Within r²SCAN+rVV10 with HSE06 band edges, the cubic La2O3 (110)/MgBr2 (0001) heterointerface is found to have a VBO (La2O3 − MgBr2) of 2.69 eV and a CBO (La2O3 − MgBr2) of 2.14 eV. Within r²SCAN+rVV10, AlSb (110) with a HoMg (110) overlayer (remark: this method failed a lab check: work of separation) is found to have a work of separation per unit area of 1.72 J/m².